Calculated properties

Compound, Symmetry, System, Functional, Ionization potential (IP) [eV]
Cd₂OS(110) surface, #122, film 7.7 angstroms in thickness, LDA, 6.04